Calculated properties

[HSE06+BSE] orthorhombic SiO2 (space group Ama2), at 8 GPa: exciton binding energy (lowest direct state) = 1.230 eV, refractive index n at 589 nm with electron-hole interaction = 1.603; vs lab value: SiO2 (cristobalite) at ambient pressure: refractive index 1.487 (at 589 nm); SiO2 (α-quartz, P3121) at ambient pressure: exciton binding energy 0.6 eV (single crystal, approximate, absorption edge minus first exciton peak)
[HSE06+BSE] monoclinic benzene (C6H6) (space group P21/c), at 1.5 GPa: exciton binding energy (lowest direct state) = 1.804 eV, refractive index n at 589 nm with electron-hole interaction = 1.968